Q: What does r2SCAN+rVV10 give for a neutral Bi interstitial in FeBi2F8 (C2/m) (33-atom cell)?
A: The total spin magnetic moment of the cell is 13 Bohr magnetons and the largest local magnetic moment (spin contribution) is 3.616 Bohr magnetons.

Task: estimate the r2SCAN+rVV10 result for a S dopant on a F site (SF) in F3Lu (Pm-3m, cubic) (substituted fraction x = 1/24).
Answer: total spin magnetic moment of the cell 1 Bohr magnetons and largest local magnetic moment (spin contribution) 0.741 Bohr magnetons

Task: estimate the OFR2 result for the (111) CuSn2 surface (Fm-3m, cubic) (7.4 Å thin film) (remark: doubtful: it includes the strain energy of another functional's geometry).
Answer: surface energy σ 0.50 J/m2

Q: What does HISS give for the (11-20) 1T-PdSe2 surface (5.6 Å thin film)?
A: The calculated band-gap energy is 0.00 eV.
Measurements on PdSe2 (orthorhombic, Pbca) find a band gap of 0.4 eV (polycrystal, thermal gap, p-type).

Q: What does HSE12s give for the (110) Co2NiRb2S4 surface (Fmmm, orthorhombic) (9.8 Å thin film)?
A: The largest local magnetic moment (spin contribution) is 2.183 Bohr magnetons.

Task: estimate the r2SCAN+SOC result for As4Ga7HgP4 (P1, triclinic) (intermediate defect pair) (remark: doubtful: it includes the strain energy of another functional's geometry).
Answer: pairwise interaction energy ΔE_int (positive = repulsive) -0.124 eV

Task: estimate the DFT (r2SCAN) result for the (100) GeSc5Te4 surface (I4/m, tetragonal) (9.1 Å thin film).
Answer: N(E) within ~0.2 eV of EF 0.615 states/eV per atom

Q: What does r2SCAN+rVV10 give for the (001) surface of LaNiGe2 (Cmcm) (6.3 Å film)?
A: The calculated band-gap energy is 0.00 eV.